Relaxed structures from a DFT study of these cases:
- H2 adsorbed on a disordered RuO2 layer on Ru(0001), with 3.8 OH per nm² (a model of ruthenium's native oxide), carrying the product of O-H* + Ru(tmm)(CO)3 → O-Ru(CO)3(tmm·H)*
- the reaction Ru(CO)3(tmm·H)* + H2 → RuH(CO)3* + tmm·H2 on a disordered RuO2 layer on Ru(0001), with 3.8 OH per nm² (a model of ruthenium's native oxide), carrying the product of O-H* + Ru(tmm)(CO)3 → O-Ru(CO)3(tmm·H)*
- the reaction Ru(CO)3(tmm·H)* + H2 → RuH(CO)3(tmm·H)* + H* (with that H on an atom that held the fragment) on a disordered RuO2 layer on Ru(0001), with 3.8 OH per nm² (a model of ruthenium's native oxide), carrying the product of O-H* + Ru(tmm)(CO)3 → O-Ru(CO)3(tmm·H)*

They can include metastable forms and reference structures, such as a clean host or a free molecule. Learned potentials proposed many of the starting structures, and made any amorphous part.

A slab (C7H12O38Ru92, net moment 3 μB), relaxed in r2SCAN+rVV10 with the first 25 atoms held:
149
Lattice="13.485 0 0 -6.7425 11.6784 0 0 0 27.5" pbc="T T F"
Ru 1.348 0.779 6
Ru 4.045 0.779 6
Ru 6.742 0.779 6
Ru 9.44 0.779 6
Ru 12.136 0.779 6
Ru 0 3.114 6
Ru 2.697 3.114 6
Ru 5.394 3.114 6
Ru 8.091 3.114 6
Ru 10.788 3.114 6
Ru -1.348 5.45 6
Ru 1.348 5.45 6
Ru 4.045 5.45 6
Ru 6.742 5.45 6
Ru 9.44 5.45 6
Ru -2.697 7.786 6
Ru 0 7.786 6
Ru 2.697 7.786 6
Ru 5.394 7.786 6
Ru 8.091 7.786 6
Ru -4.045 10.121 6
Ru -1.348 10.121 6
Ru 1.348 10.121 6
Ru 4.045 10.121 6
Ru 6.742 10.121 6
Ru 5.388 1.561 8.029
Ru 1.337 3.898 8.026
Ru 4.037 3.902 8.041
Ru 9.432 3.88 8.015
Ru -2.681 6.225 8.023
Ru -0.018 6.245 8.035
Ru -4.042 8.546 8.04
Ru 1.353 8.566 8.037
Ru 6.742 8.562 8.018
Ru -5.371 10.913 8.043
Ru -2.7 10.888 8.039
Ru 0.004 1.541 8.06
Ru 8.099 1.547 8.068
Ru 10.781 1.543 8.074
Ru 2.669 1.566 8.065
Ru -1.359 3.894 8.058
Ru 6.745 3.881 8.062
Ru 2.731 6.236 8.054
Ru 5.41 6.207 8.075
Ru 8.073 6.237 8.055
Ru -1.345 8.57 8.051
Ru 4.071 8.589 8.066
Ru -0.001 10.893 8.06
Ru 2.713 10.889 8.102
Ru 5.393 10.913 8.071
Ru 9.438 5.419 10.038
Ru 1.344 5.525 10.028
Ru 6.682 0.753 10.114
Ru 4.034 0.87 10.096
Ru 5.381 3.087 10.107
Ru 8.098 3.06 10.116
Ru 10.741 3.09 10.059
Ru -0.032 3.183 10.075
Ru 2.605 3.166 10.133
Ru 6.775 5.359 10.148
Ru -2.686 7.737 10.088
Ru 5.424 7.693 10.145
Ru -0.016 7.796 10.115
Ru 2.776 7.79 10.104
Ru 8.171 7.781 10.128
Ru 1.251 10.026 10.148
Ru -3.996 10.067 10.106
Ru 6.826 10.244 10.066
Ru 1.304 0.821 10.189
Ru 9.434 0.849 10.203
Ru 12.161 0.813 10.172
Ru -1.301 5.44 10.169
Ru 4.101 5.452 10.159
Ru -1.299 10.125 10.16
Ru 4.248 10.051 10.276
O 2.609 10.764 11.387
O -0.591 4.273 11.762
O -2.705 9.891 11.824
O 8.88 2.187 11.949
O 6.578 0.569 12.038
O 3.982 1.304 11.969
O 9.505 5.11 11.958
O 1.19 6.081 11.998
O 5.702 7.376 12.042
O 2.239 3.448 12.102
O 8.465 7.658 12.127
O 2.993 7.95 12.081
O 1.257 0.971 12.231
O 11.841 1.087 12.201
Ru 6.828 8.912 12.237
O 5.078 9.931 12.215
Ru 4.113 3.259 12.346
O 6.887 4.802 12.285
Ru -3.925 11.495 12.341
O 4.157 5.277 12.404
Ru 6.481 11.354 12.433
Ru 6.858 2.467 12.458
Ru -2.986 8.042 12.634
Ru -2.152 5.502 12.711
Ru -0.272 7.486 12.679
Ru 1.694 9.365 12.669
Ru -0.802 10.44 12.788
O -5.41 10.255 12.929
Ru 0.855 4.538 13.145
O 11.011 3.669 13.308
Ru 8.254 5.872 13.256
Ru 2.663 6.436 13.254
Ru 5.789 5.978 13.485
O 5.334 2.73 13.561
O -1.423 8.704 13.595
Ru 12.063 2.048 13.842
Ru 9.33 2.798 13.774
O -0.54 5.822 13.787
O -3.387 6.542 13.82
O 1.301 7.823 13.826
O 0.767 10.559 13.799
O -2.435 11.293 13.859
O 0.111 2.989 14.011
H 4.574 0.525 14.067
H 7.747 0.774 14.117
O 7.658 1.744 14.233
O 12.823 0.235 14.316
O 8.439 4.297 14.336
O 7.13 7.057 14.324
H 4.163 9.891 14.274
O 4.272 6.955 14.45
O 2.273 4.885 14.594
O 10.544 1.971 14.937
H 3.452 11.419 14.868
H 6.386 4.163 15.017
O 5.671 4.819 14.994
C 3.759 10.414 15.142
H 4.21 6.482 15.294
H 1.841 5.192 15.403
O -4.266 9.501 15.438
H 2.868 9.871 15.482
C -5.128 10.241 15.531
H 5.657 8.604 15.611
Ru 6.843 11.281 16.173
C 0.928 1.335 16.349
C 4.711 10.404 16.296
C 5.636 9.348 16.399
O 1.476 2.309 16.571
H 10.932 0.706 16.938
C 4.805 11.521 17.163
H 5.982 9.002 17.365
C -6.035 10.889 17.891
H 5.03 11.374 18.213
O -5.668 10.678 18.953

A slab (C7H12O38Ru92, net moment 3 μB), relaxed in r2SCAN+rVV10 with the first 25 atoms held:
149
Lattice="13.485 0 0 -6.7425 11.6784 0 0 0 27.5" pbc="T T F"
Ru 1.348 0.779 6
Ru 4.045 0.779 6
Ru 6.742 0.779 6
Ru 9.44 0.779 6
Ru 12.136 0.779 6
Ru 0 3.114 6
Ru 2.697 3.114 6
Ru 5.394 3.114 6
Ru 8.091 3.114 6
Ru 10.788 3.114 6
Ru -1.348 5.45 6
Ru 1.348 5.45 6
Ru 4.045 5.45 6
Ru 6.742 5.45 6
Ru 9.44 5.45 6
Ru -2.697 7.786 6
Ru 0 7.786 6
Ru 2.697 7.786 6
Ru 5.394 7.786 6
Ru 8.091 7.786 6
Ru -4.045 10.121 6
Ru -1.348 10.121 6
Ru 1.348 10.121 6
Ru 4.045 10.121 6
Ru 6.742 10.121 6
Ru 5.388 1.561 8.03
Ru 1.337 3.898 8.026
Ru 4.037 3.902 8.041
Ru 9.432 3.88 8.015
Ru -2.681 6.225 8.023
Ru -0.018 6.245 8.035
Ru -4.042 8.546 8.04
Ru 1.353 8.566 8.037
Ru 6.742 8.563 8.019
Ru -5.371 10.913 8.044
Ru -2.7 10.887 8.039
Ru 0.003 1.541 8.06
Ru 8.099 1.547 8.068
Ru 10.781 1.542 8.074
Ru 2.67 1.566 8.064
Ru -1.36 3.894 8.058
Ru 6.745 3.881 8.062
Ru 2.73 6.235 8.054
Ru 5.41 6.207 8.074
Ru 8.074 6.237 8.056
Ru -1.346 8.569 8.051
Ru 4.071 8.589 8.066
Ru -0.001 10.892 8.06
Ru 2.713 10.889 8.102
Ru 5.394 10.913 8.072
Ru 9.438 5.418 10.038
Ru 1.344 5.525 10.029
Ru 6.682 0.753 10.114
Ru 4.035 0.869 10.096
Ru 5.38 3.087 10.107
Ru 8.097 3.059 10.116
Ru 10.741 3.089 10.059
Ru -0.033 3.183 10.075
Ru 2.605 3.166 10.134
Ru 6.775 5.358 10.147
Ru -2.687 7.737 10.089
Ru 5.424 7.692 10.144
Ru -0.016 7.795 10.116
Ru 2.776 7.79 10.103
Ru 8.17 7.782 10.128
Ru 1.25 10.026 10.148
Ru -3.996 10.068 10.105
Ru 6.827 10.244 10.069
Ru 1.305 0.822 10.183
Ru 9.435 0.849 10.203
Ru 12.163 0.813 10.173
Ru -1.301 5.44 10.169
Ru 4.101 5.452 10.159
Ru -1.3 10.125 10.16
Ru 4.248 10.05 10.276
O 2.608 10.764 11.387
O -0.592 4.273 11.762
O -2.708 9.889 11.826
O 8.88 2.185 11.95
O 6.579 0.568 12.038
O 3.98 1.302 11.97
O 9.504 5.109 11.958
O 1.188 6.083 11.997
O 5.7 7.374 12.04
O 2.237 3.447 12.102
O 8.465 7.657 12.126
O 2.992 7.95 12.08
O 1.252 0.965 12.224
O 11.841 1.087 12.202
Ru 6.826 8.909 12.237
O 5.075 9.928 12.215
Ru 4.111 3.257 12.346
O 6.886 4.801 12.284
Ru -3.927 11.493 12.343
O 4.156 5.276 12.404
Ru 6.475 11.35 12.434
Ru 6.859 2.465 12.458
Ru -2.988 8.041 12.636
Ru -2.152 5.502 12.711
Ru -0.274 7.489 12.68
Ru 1.693 9.366 12.67
Ru -0.803 10.438 12.787
O -5.414 10.252 12.931
Ru 0.854 4.539 13.145
O 11.011 3.67 13.312
Ru 8.253 5.873 13.255
Ru 2.661 6.436 13.253
Ru 5.788 5.976 13.484
O 5.334 2.729 13.559
O -1.425 8.704 13.599
Ru 12.064 2.048 13.842
Ru 9.329 2.799 13.772
O -0.54 5.822 13.788
O -3.389 6.541 13.82
O 1.3 7.823 13.826
O 0.767 10.559 13.798
O -2.434 11.292 13.86
O 0.115 2.987 14.007
H 4.574 0.525 14.065
H 7.748 0.774 14.115
O 7.658 1.743 14.231
O 12.827 0.234 14.316
O 8.434 4.296 14.334
O 7.127 7.058 14.321
H 4.164 9.856 14.287
O 4.271 6.953 14.45
O 2.269 4.89 14.597
H 3.479 11.41 14.845
O 10.542 1.965 14.932
H 6.388 4.161 15.015
O 5.673 4.817 14.993
C 3.768 10.406 15.143
H 4.207 6.48 15.294
H 1.832 5.203 15.4
O -4.264 9.487 15.43
H 2.866 9.889 15.494
C -5.123 10.229 15.526
H 5.659 8.594 15.628
Ru 6.852 11.275 16.171
C 0.947 1.325 16.339
C 4.717 10.403 16.298
C 5.639 9.345 16.41
O 1.505 2.295 16.553
H 10.944 0.71 16.925
C 4.814 11.526 17.157
H 5.985 9.006 17.379
C -6.026 10.885 17.889
H 5.037 11.385 18.209
O -5.659 10.675 18.952

A slab (C7H12O38Ru92, net moment 3.7 μB), relaxed in r2SCAN+rVV10 with the first 25 atoms held:
149
Lattice="13.485 0 0 -6.7425 11.6784 0 0 0 27.5" pbc="T T F"
Ru 1.348 0.779 6
Ru 4.045 0.779 6
Ru 6.742 0.779 6
Ru 9.44 0.779 6
Ru 12.136 0.779 6
Ru 0 3.114 6
Ru 2.697 3.114 6
Ru 5.394 3.114 6
Ru 8.091 3.114 6
Ru 10.788 3.114 6
Ru -1.348 5.45 6
Ru 1.348 5.45 6
Ru 4.045 5.45 6
Ru 6.742 5.45 6
Ru 9.44 5.45 6
Ru -2.697 7.786 6
Ru 0 7.786 6
Ru 2.697 7.786 6
Ru 5.394 7.786 6
Ru 8.091 7.786 6
Ru -4.045 10.121 6
Ru -1.348 10.121 6
Ru 1.348 10.121 6
Ru 4.045 10.121 6
Ru 6.742 10.121 6
Ru 5.387 1.559 8.027
Ru 1.333 3.898 8.019
Ru 4.039 3.906 8.036
Ru 9.435 3.884 8.018
Ru -2.682 6.222 8.025
Ru -0.022 6.245 8.036
Ru -4.046 8.546 8.042
Ru -1.348 8.569 8.047
Ru 1.353 8.566 8.035
Ru 6.744 8.562 8.026
Ru -5.374 10.916 8.039
Ru -2.702 10.888 8.039
Ru 0.002 1.541 8.071
Ru 8.098 1.546 8.063
Ru 10.789 1.538 8.076
Ru 2.668 1.561 8.063
Ru -1.358 3.899 8.059
Ru 6.744 3.886 8.056
Ru 2.731 6.239 8.051
Ru 5.413 6.211 8.076
Ru 8.078 6.238 8.061
Ru 4.075 8.59 8.068
Ru -0.002 10.892 8.059
Ru 2.717 10.889 8.104
Ru 5.4 10.911 8.066
Ru 1.349 5.526 10.018
Ru 6.682 0.752 10.11
Ru 4.035 0.866 10.096
Ru 5.381 3.087 10.096
Ru 8.09 3.062 10.095
Ru 10.737 3.088 10.061
Ru -0.029 3.185 10.077
Ru 2.614 3.17 10.106
Ru 6.779 5.356 10.147
Ru 9.445 5.416 10.053
Ru -2.691 7.733 10.082
Ru -0.018 7.8 10.11
Ru 2.781 7.798 10.099
Ru 8.17 7.777 10.142
Ru 1.25 10.027 10.143
Ru -3.987 10.062 10.11
Ru 6.835 10.261 10.077
Ru 1.315 0.833 10.195
Ru 12.174 0.833 10.219
Ru 9.428 0.852 10.195
Ru -1.301 5.455 10.201
Ru 4.104 5.454 10.157
Ru 5.429 7.697 10.155
Ru -1.303 10.128 10.153
Ru 4.252 10.051 10.28
O 2.606 10.768 11.38
O -0.61 4.295 11.761
O -2.763 9.841 11.826
O 8.864 2.202 11.931
O 6.553 0.57 12.031
O 3.973 1.285 11.974
O 9.561 5.046 11.975
O 1.216 6.1 11.971
O 2.275 3.475 12.068
O 5.709 7.372 12.052
O 8.467 7.628 12.144
O 3.016 7.976 12.069
O 1.275 0.995 12.231
O 11.899 1.158 12.16
Ru 6.825 8.92 12.243
O 5.066 9.945 12.224
Ru 4.133 3.244 12.336
O 6.903 4.769 12.293
Ru 6.814 2.476 12.44
O 4.18 5.269 12.392
Ru 6.443 11.393 12.388
Ru -3.949 11.485 12.352
Ru -2.974 7.984 12.627
Ru -0.259 7.475 12.677
Ru 1.692 9.367 12.658
Ru -2.116 5.446 12.769
Ru -0.826 10.428 12.776
O -5.455 10.281 12.949
Ru 0.912 4.551 13.117
Ru 2.692 6.449 13.235
Ru 8.283 5.825 13.263
O 11.039 3.639 13.544
Ru 5.817 5.96 13.486
O 5.317 2.721 13.578
O -1.423 8.682 13.584
Ru 9.268 2.788 13.748
O 0.264 3.025 13.833
O -0.482 5.819 13.807
O -3.378 6.512 13.839
O 1.325 7.826 13.812
O 0.752 10.556 13.773
O -2.464 11.222 13.854
H 4.509 0.439 14.149
H 7.717 0.777 14.076
O 7.591 1.744 14.188
Ru 12.17 2.081 14.206
O 7.165 7.006 14.34
O 12.817 0.283 14.36
O 8.467 4.271 14.445
O 4.298 6.93 14.442
O 2.305 4.896 14.576
O 10.287 1.672 14.721
H 6.435 4.177 15.047
O 5.684 4.788 14.985
H 6.053 9.28 15.077
H 4.468 10.096 15.077
O 2.762 1.656 15.216
H 4.228 6.437 15.275
H 1.841 5.225 15.358
C 1.712 1.339 15.543
C 5.239 9.647 15.703
C -1.204 2.723 16.02
Ru 0.008 0.82 16.199
H 4.807 8.773 16.197
H 7.754 9.856 16.633
H 10.662 0.041 16.821
O -1.501 3.517 16.809
C 5.723 10.565 16.777
C 7.101 10.545 17.159
C 4.899 11.583 17.264
C 0.506 1.552 17.848
H -6.11 10.724 18.192
H 11.781 0.315 18.256
O 0.813 2.015 18.848
